Simulation summary

Within r2SCAN meta-GGA, Sr4ZnTi3O12 (Im-3m) is found to have a 400–700 nm absorption cross section per volume of a sphere in water in the small-particle limit of 1.5 μm²/μm³ and a 700–1350 nm absorption cross section per volume of a sphere in water in the small-particle limit of 23 μm²/μm³.
Within r²SCAN+U, MnNa6Ni3O12Sb2 (P2) is found to have a number of 3d electrons per nickel atom in filled states of 8.2, a mean energy of the filled nickel 3d states measured from the valence band edge of -3.63 eV, a number of 3d electrons per manganese atom in filled states of 5.2, a mean energy of the filled manganese 3d states measured from the valence band edge of -2.41 eV, a number of 5s electrons per antimony atom in filled states of 0.7 and a mean energy of the filled antimony 5s states measured from the valence band edge of -8.99 eV.